Computed values

[r²SCAN on PBEsol geometries] amorphous Co50Mo50, melt-quenched, begun with parallel moments (remark: this functional tends to overestimate metals' moments; a learned potential made the glass): mean magnitude of the local magnetic moments = 0.57 μB, maximum local moment size = 1.70 μB
[r²SCAN on PBEsol geometries] amorphous Ni3Si (a-Ni3Si), melt-quenched, begun with parallel moments (remark: one sample is partly crystalline; this functional tends to overestimate metals' moments; a learned potential made the glass): mean magnitude of the local magnetic moments = 0.03 μB, maximum local moment size = 0.44 μB
[LDA on PBEsol geometries] RuAl [Pm-3m], randomly placed Al vacancies, 6.1 per 100 lattice sites, or 12% of the Al sites, begun with parallel moments (remark: relaxed without spin): average local moment magnitude = 0.00 μB, maximum magnitude of the on-site magnetic moment = 0.00 μB
[r²SCAN on PBEsol geometries] amorphous Ni36Al24O40 (a-Ni36Al24O40), melt-quenched, begun with parallel moments (remark: its elements have begun to separate, so it may depend on the cell's size; one sample has a void; this functional tends to overestimate metals' moments; a learned potential made the glass): mean magnitude of the local magnetic moments = 0.28 μB, maximum local moment size = 1.15 μB
[r²SCAN on PBEsol geometries] Ru2Al3 [I4/mmm], random substitution of aluminum by ruthenium, 12.0 per 100 lattice sites, or 20% of the Al sites, begun with parallel moments (remark: some moments ended antiparallel, which may not be the lowest order; a cell changed shape, which a film might not allow; this functional tends to overestimate metals' moments): average local moment magnitude = 0.07 μB, maximum magnitude of the on-site magnetic moment = 1.57 μB
[PBEsol] MoSi2 [I4/mmm], random substitution of silicon by molybdenum, 5.8 per 100 lattice sites, or 9% of the Si sites, begun with parallel moments (remark: relaxed without spin): average local moment magnitude = 0.00 μB, maximum magnitude of the on-site magnetic moment = 0.00 μB
[PBEsol] amorphous Co50Ti50 (a-Co50Ti50), melt-quenched, begun with parallel moments (remark: a learned potential made the glass): mean magnitude of the local magnetic moments = 0.00 μB, maximum local moment size = 0.16 μB